Computed values

We ran optB86b-vdW on r2SCAN geometries on Cr migration by the vacancy mechanism in HfN (space group Fm-3m) (on Hf's site, paired with a vacancy of Hf) (remark: not checked against measurements) and found that its binding energy of the solute–vacancy pair (positive values mean binding) is 0.28 eV.